Simulation summary

Au4AlS2 (P-3) | DFT-r2SCAN | ρ 11.74 g/cm³ | energy relative to the most stable decomposition products 132 meV/atom | atomization energy per atom 3.67 eV/atom | N(E_F) 0.27 per eV per atom
monoclinic BaK2O4Ra2 (Cm, No. 8) | DFT-r2SCAN | ρ 5.51 g/cm³ | energy relative to the most stable decomposition products 24 meV/atom | atomization energy per atom 4.10 eV/atom
trigonal NSc6 (P-31m, No. 162) | DFT-r2SCAN | ρ 3.17 g/cm³ | atomization energy per atom 4.71 eV/atom | N(E_F) 0.295 per eV per atom
orthorhombic Ba5O10Ta2 (Ama2, No. 40) | DFT-r2SCAN | ρ 6.86 g/cm³ | atomization energy per atom 6.38 eV/atom
La13Ga12 (Immm), no spin | r2SCAN+rVV10 | ρ 5.83 g/cm³ | atomization energy per atom 4.20 eV/atom | N(E_F) 0.763 per eV per atom
monoclinic C3Sc2Ti2 (C2/m, No. 12) | DFT-r2SCAN | ρ 4.05 g/cm³ | energy relative to the most stable decomposition products 50 meV/atom | atomization energy per atom 6.51 eV/atom | N(E_F) 0.43 per eV per atom
Li2Zr3N4 (R3m) | DFT-r2SCAN | ρ 5.73 g/cm³ | energy relative to the most stable decomposition products 26 meV/atom | atomization energy per atom 5.95 eV/atom | N(E_F) 0.07 per eV per atom
monoclinic BiLiNa2O4 (P2/c, No. 13) | r2SCAN+rVV10 | ρ 5.67 g/cm³ | energy relative to the most stable decomposition products 5 meV/atom | atomization energy per atom 3.85 eV/atom
KSr2Cr4P4 (P4mm) | r2SCAN+rVV10 | ρ 3.66 g/cm³ | energy relative to the most stable decomposition products 28 meV/atom | atomization energy per atom 3.81 eV/atom | N(E_F) 0.49 per eV per atom
monoclinic AlO21Si6Y5 (C2, No. 5) | DFT-PBEsol | ρ 4.02 g/cm³ | energy relative to the most stable decomposition products 17 meV/atom
cubic AlMg6O8 (Fm-3m, No. 225) | DFT-r2SCAN | ρ 3.43 g/cm³ | energy relative to the most stable decomposition products 111 meV/atom | atomization energy per atom 5.27 eV/atom | N(E_F) 0.39 per eV per atom
Y2NiCrO6 (P21/c) | r2SCAN+U | ρ 5.85 g/cm³ | energy relative to the most stable decomposition products 1 meV/atom
Hf2Zr3N6 (P-3m1) | DFT-r2SCAN | ρ 8.89 g/cm³ | atomization energy per atom 7.13 eV/atom | N(E_F) 0.145 per eV per atom
tetragonal BCo6P3Pt18 (P4/mmm, No. 123) | DFT-r2SCAN | ρ 16.34 g/cm³ | energy relative to the most stable decomposition products 35 meV/atom | atomization energy per atom 5.49 eV/atom | N(E_F) 0.34 per eV per atom
monoclinic O48Ti21W2 (P2/m, No. 10) | r2SCAN+U | ρ 4.68 g/cm³ | energy relative to the most stable decomposition products 37 meV/atom
tetragonal HgMo6 (P4/nmm, No. 129) | DFT-r2SCAN | ρ 11.14 g/cm³ | energy relative to the most stable decomposition products 134 meV/atom | atomization energy per atom 4.76 eV/atom | N(E_F) 0.71 per eV per atom
orthorhombic Ba35O36Pd (Amm2, No. 38) | DFT-r2SCAN | ρ 6.20 g/cm³ | energy relative to the most stable decomposition products 37 meV/atom | atomization energy per atom 5.14 eV/atom
Mg4Rh7Ge6 (Im-3m) | DFT-r2SCAN | ρ 7.91 g/cm³ | energy relative to the most stable decomposition products 15 meV/atom | atomization energy per atom 4.60 eV/atom | N(E_F) 0.42 per eV per atom
rhombohedral O6Ti3V (R-3, No. 148) | DFT-r2SCAN | ρ 4.68 g/cm³ | atomization energy per atom 6.65 eV/atom | N(E_F) 0.202 per eV per atom
Ga2Al4Sb3As3 (P-4m2) | r2SCAN+rVV10 | ρ 4.53 g/cm³ | atomization energy per atom 3.60 eV/atom
monoclinic Bi2O3 (P21/m, No. 11) | r2SCAN+D4 | ρ 9.31 g/cm³; vs experiment: Bi2O3 (α (bismite), P21/c): density 9.371 g/cm³ (298 K, X-ray density)
BaPtZn (P63/mmc) | DFT-r2SCAN | ρ 8.45 g/cm³ | energy relative to the most stable decomposition products -40 meV/atom | atomization energy per atom 3.79 eV/atom | N(E_F) 0.38 per eV per atom
tetragonal Pt6SnTi (P4/mmm, No. 123) | DFT-r2SCAN | ρ 17.68 g/cm³ | energy relative to the most stable decomposition products 5 meV/atom | atomization energy per atom 5.92 eV/atom | N(E_F) 0.28 per eV per atom
hexagonal BaSi2 (P6/mmm, No. 191) | r2SCAN+rVV10 | ρ 4.31 g/cm³ | energy relative to the most stable decomposition products 41 meV/atom | atomization energy per atom 4.38 eV/atom | N(E_F) 0.60 per eV per atom; vs experiment: BaSi2 (orthorhombic BaSi2 type, Pnma): density 3.54 g/cm³